At the r2SCAN with HSE06 band edges level, antisite Ga on the Bi sublattice in Bi3Ga5O12 (space group Ia-3d) (remark: further charges may be stable) shows a zero-phonon line energy E_ZPL for capture of a hole by the defect with charge -2 of 2.97 eV, a structural relaxation energy after a defect of charge -2 captures a hole of 1.53 eV, a ⟨ħω⟩ (h⁺ capture, initial q = -2) of 39 meV, a lower bound to the Huang-Rhys S factor for hole capture at a centre in charge state -2 of 39.3, a classical barrier for nonradiative hole capture in charge state -2 of 0.34 eV and a photoluminescence peak energy for radiative recombination of a valence-band hole with the defect in charge state -2 of 1.44 eV.
According to r2SCAN+rVV10, Sr(SeH)I (space group P63mc) has a distance to the convex hull of 35 meV/atom, a cohesive energy of 3.40 eV per atom, a crystal density of 3.91 g/cm³ and a formation energy E_f calculated with spin–orbit coupling (SOC) of -1.288 eV per atom.
According to r2SCAN, the BaCuSi (110) surface (space group P213) (2 Ba termination above BaCuSi) has a vacuum work function of 1.9 eV.
At the HSE06 level, a Cd-site vacancy in Cd3O2S (space group Cc) (at (0.06, 0.23, 0.51), Wyckoff 4a) (remark: further charges may be stable) shows an E(4+/3+) - E_VBM of 0.93 eV, an E_CBM - E(4+/3+) of 0.21 eV, an E(3+/2+) - E_VBM of 1.02 eV, an E_CBM - E(3+/2+) of 0.12 eV, an E(2+/+) - E_VBM of 1.09 eV and an E_CBM - E(2+/+) of 0.05 eV.